Simulation summary

Q: What does r²SCAN give for Ti2Ag (I4/mmm) (-2% strain applied along the [100] axis)?
A: The cell volume per atom is 17.0 Å³/atom.

Task: estimate the PBEsol+D3 result for K4AgCl5 (R-3m).
Answer: cell volume per atom 27.2 Å³/atom